At the DFT-r2SCAN level, CrVMoTaC2 in P4mm (-1% uniaxial strain along [110]) shows an avg. transverse strain εT of 0.185 %.
According to MS1, Ti3Co2Cu in P-3m1 has a net magnetic moment μ of 0.17 μ_B/atom.